Computed values

formula & symmetry & case & method & remark & result & expt. \\
\hline
CaSn$_{3}$O$_{4}$ & - & atomically thin sheet & HSE06@PBE & doubtful & electron affinity χ 3.09 eV & - \\
hexagonal Cu$_{3}$V$_{2}$Sb$_{4}$ & P6$_{3}$/mmc & -0.75% [1$\bar{1}$00] uniaxial strain & GGA-PBEsol & - & DOS within ~0.4 eV of E$_{F}$ 0.452 states/eV per atom; ΔE vs. the undeformed cell 0.564 meV atom⁻¹; stress along the uniaxial loading direction (positive for tension) -1.267 GPa & - \\
tetragonal ordered Sn$_{0.125}$Ge$_{0.125}$Si$_{0.75}$ & P$\bar{4}$2m & under 1 GPa & GFN1-xTB (tight binding) & - & calculated bandgap energy 0.00 eV & - \\
CdZn3Sn2O8 & Imm2 & - & RPBE & - & calculated bandgap energy 0.79 eV & - \\
trigonal As$_{2}$O$_{3}$ & P$\bar{3}$m1 & - & PBE+D3(BJ) & - & directionally averaged hole effective mass (harmonic mean) 0.946 m_e & - \\
β-Sn & I41/amd & - & DFT-LDA & - & product of resistivity and electron mean free path in the ab plane 7.670 10⁻¹⁶ Ω m²; c-axis resistivity scaling figure of merit (ρ$_{0λ}$) 9.220 10⁻¹⁶ Ω m² & - \\
InGaSSe & - & sheet, -0.75% biaxial strain in its plane & GGA-PBE & - & softest optical mode frequency at q = 0 (negative if unstable) 50.87 cm⁻¹ & - \\
orthorhombic GaAlNP & Pmc2$_{1}$ & +1.5% biaxial strain in (001), no Poisson relaxation & RPBE+D3 & - & calculated smallest valence-to-conduction band gap at the same k-point 0.340 eV & - \\
tetragonal Ru$_{4}$RhCoAl$_{6}$ & P4mm & - & r2SCAN meta-GGA & - & atomic volume 13.0 Å³/atom & - \\
cubic MoAg$_{6}$ & Fm$\bar{3}$m & in the MoHg$_{6}$ lattice & GGA-PBEsol & - & calculated bandgap energy 0.00 eV & - \\
trigonal WMoSe$_{3}$Te & P3m1 & -3.6% biaxial strain in (0001), no Poisson relaxation & HSE06@PBE & - & calculated smallest valence-to-conduction band gap at the same k-point 1.635 eV & - \\
t-ZrO$_{2}$ & - & - & HSE03 & - & calculated bandgap energy 5.40 eV & band gap = 5.8 eV (tetragonal) \\
trigonal PtNiAl$_{3}$ & P3m1 & - & GGA-PBE & - & formation energy -0.80 eV atom⁻¹ & - \\
monoclinic SnGe$_{2}$Se$_{3}$ & Cm & +1.6% biaxial strain parallel to (001) & HSE06@PBE & - & calculated smallest valence-to-conduction band gap at the same k-point 0.505 eV & - \\
tetragonal Cd$_{7}$S$_{5}$Se$_{2}$ & I$\bar{4}$m2 & - & PET-OMAD-S (machine-learned potential) & - & formation energy -0.61 eV atom⁻¹ & - \\
hexagonal SiC & P$\bar{6}$m2 & - & PBE+D4 & - & DOS within ~0.2 eV of E$_{F}$ 0.282 states/eV per atom; mean Fermi speed 10.80 10⁵ m/s; ΔE relative to R3m 1273 meV atom⁻¹ & - \\